Computed values

compound & symmetry & case & method & remark & electron affinity χ [eV] \\
\hline
Cs1 H1 O1(010) surface & #62 & thickness t = 8.6 Å & PBEsol & - & 0.9 \\
Al2 As6 Ga3 In1(100) surface & #5 & thickness t = 12.1 Å & HSE06 & - & 3.9 \\
Ge1 Pd1 S3 & #36 & two-dimensional crystal, 3-layer slab & LDA & doubtful: the cell may not be fully relaxed & 5.0 \\
silver(I) tellurite (Ag$_{2}$TeO$_{3}$) & #14 & (001) face, thickness t = 7.2 Å & r2SCAN & - & 3.2 \\